Simulation summary

[r²SCAN] diamond (carbon), Pd_C center, in the q = +2 charge state: Pd self-force constant (same in all directions) = 39.6 eV/Å²